Simulation summary

BaYCuTe2Se [Cmcm, No. 63] by r²SCAN+rVV10 -> root-mean-square displacement of barium atoms along a at 298 K 0.095 angstrom, u_rms(Ba) along b at 298 K 0.109 angstrom, u_rms of Ba along c at 298 K 0.112 angstrom, root-mean-square displacement of yttrium atoms along a at 298 K 0.090 angstrom, u_rms(Y) along b at 298 K 0.097 angstrom, u_rms of Y along c at 298 K 0.091 angstrom
SrRuVO6 [P3, No. 143] by r2SCAN -> u_rms of Sr along c at 298 K 0.082 angstrom, rms displacement of Sr perpendicular to c at 298 K 0.103 angstrom, u_rms of Ru along c at 298 K 0.085 angstrom, rms displacement of Ru perpendicular to c at 298 K 0.071 angstrom, u_rms of V along c at 298 K 0.090 angstrom, rms displacement of V perpendicular to c at 298 K 0.079 angstrom
BaGdCuSe3 [Cmcm, No. 63] by r²SCAN+rVV10 -> root-mean-square displacement of copper atoms along a at 298 K 0.130 angstrom, u_rms(Cu) along b at 298 K 0.120 angstrom, u_rms of Cu along c at 298 K 0.115 angstrom, root-mean-square displacement of selenium atoms along a at 298 K 0.089 angstrom, u_rms(Se) along b at 298 K 0.095 angstrom, u_rms of Se along c at 298 K 0.096 angstrom
MnBr2 [P-3m1] by r²SCAN+U+rVV10 -> u_rms of Mn along c at 298 K 0.164 angstrom, rms displacement of Mn perpendicular to c at 298 K 0.118 angstrom, u_rms of Br along c at 298 K 0.136 angstrom, rms displacement of Br perpendicular to c at 298 K 0.124 angstrom
BaEr2NiO5 [Immm, No. 71] by r²SCAN+U -> root-mean-square displacement of nickel atoms along a at 298 K 0.049 angstrom, u_rms(Ni) along b at 298 K 0.086 angstrom, u_rms of Ni along c at 298 K 0.074 angstrom, root-mean-square displacement of oxygen atoms along a at 298 K 0.085 angstrom, u_rms(O) along b at 298 K 0.091 angstrom, u_rms of O along c at 298 K 0.081 angstrom
KMgAs [P4/nmm, No. 129] by r²SCAN+rVV10 -> u_rms of K along c at 298 K 0.131 angstrom, rms displacement of K perpendicular to c at 298 K 0.141 angstrom, u_rms of Mg along c at 298 K 0.116 angstrom, rms displacement of Mg perpendicular to c at 298 K 0.098 angstrom, u_rms of As along c at 298 K 0.106 angstrom, rms displacement of As perpendicular to c at 298 K 0.095 angstrom
CsTl2MnCl5 [I4/mcm, No. 140] by r²SCAN+U+rVV10 -> u_rms of Cl along c at 298 K 0.164 angstrom, rms displacement of Cl perpendicular to c at 298 K 0.170 angstrom
CuAl2O4 (copper(II) aluminate) [I4_1/amd, No. 141] by r2SCAN -> u_rms of Cu along c at 298 K 0.146 angstrom, rms displacement of Cu perpendicular to c at 298 K 0.064 angstrom, u_rms of Al along c at 298 K 0.060 angstrom, rms displacement of Al perpendicular to c at 298 K 0.063 angstrom, u_rms of O along c at 298 K 0.065 angstrom, rms displacement of O perpendicular to c at 298 K 0.064 angstrom